Calculated properties

At the RPBE on rescaled PBEsol geometries level, the Ag solute atom at the (111) surface of Cu (space group Fm-3m, no. 225) (close-packed B step (triangular riser) of the non-reconstructed (332) vicinal face, 11.7 Å terrace width, Ag line density 1 per 7.6 Å of step) (remark: not checked against measurements) shows an energetic preference for the best step site over the best terrace site (positive for accumulation at steps) of 0.18 eV, a step energy change Δβ per unit length (Ag moved from terrace to step) of -23 meV/Å, a log10 of the step-to-terrace site occupancy ratio (most stable site of each, dilute Boltzmann estimate at 25 °C) of 3.0, a log10 of the step-to-terrace site occupancy ratio (most stable site of each, dilute Boltzmann estimate at 200 °C) of 1.9 and a log10 of the step-to-terrace site occupancy ratio (most stable site of each, dilute Boltzmann estimate at 400 °C) of 1.3. At the GGA-PBEsol level, the Al solute atom at the (0001) surface of Ru (space group P63/mmc, no. 194) (one Al atom for each 8.1 Å of step, square-microfaceted close-packed A step, on a non-reconstructed (01-19) vicinal face whose terraces average 10.5 Å across and are bounded alternately by A and B steps) (remark: not checked against measurements) shows an energetic preference for the best step site over the best terrace site (positive for accumulation at steps) of 0.16 eV, a step energy change Δβ per unit length (Al moved from terrace to step) of -20 meV/Å, a log10 of the step-to-terrace site occupancy ratio (most stable site of each, dilute Boltzmann estimate at 25 °C) of 2.7, a log10 of the step-to-terrace site occupancy ratio (most stable site of each, dilute Boltzmann estimate at 200 °C) of 1.7 and a log10 of the step-to-terrace site occupancy ratio (most stable site of each, dilute Boltzmann estimate at 400 °C) of 1.2.